Simulation summary

DFT-PBE predicts that HfCr$_3$N$_4$ in Pm$\bar{3}$m, cubic (remark: not the ground state) has an electronic density of states near the Fermi level (within about 0.2 eV) of 0.391 states/eV per atom, a spin polarization around the Fermi energy of 34.80 % and a maximum site-projected spin moment of 2.513 Bohr magnetons.